formula  system  theory  remark  result
bare NiSi(010), in the setting Pnma, whose b is the shortest axis  Hf atom (bonded to 4 N) of intact adsorbed Hf(NEtMe)4, coverage 0.44 per nm²  PBEsol ΔSCF on r²SCAN+rVV10 geometries  not checked against measurements; the thin slab distorts; the surface is metastable, as it has a lower form; less sure for a transition metal in a compound  core-level Hf 4f7/2 binding-energy shift (relative to Hf bonded to 4 N in gaseous Hf(NEtMe)4, after adding the adsorbate-free surface's work function) 0.98 eV
bare monoclinic HfO2(001)  surface Hf atom (bonded to 4 O, and to C of the adsorbate; 0.8 Å below the adsorbate-free surface's top heavy atom) beside intact adsorbed C2H4, coverage 0.95 per nm²  r²SCAN ΔSCF on r²SCAN+rVV10 geometries  its lab check passed, but had no case like this; the surface is metastable, as it has a lower form; a bond of the surface opens; less sure for a transition metal in a compound  Hf 4f7/2 binding energy shift relative to the substrate peak -0.32 eV; Hf 4f7/2 initial-state shift vs. the substrate line -0.56 eV; Hf 4f7/2 final-state shift vs. the substrate line 0.24 eV